{"compound": "4H-SiC", "space_group": "P63mc, no. 186", "system": "P_{Si}–Cl_{C} pair, polytype 4H, total charge Q = +1, local symmetry Cs", "method": "HSE06 at r2SCAN's lattice", "mean P–C distance (defect P to 3 C neighbours) [Å]": 1.808}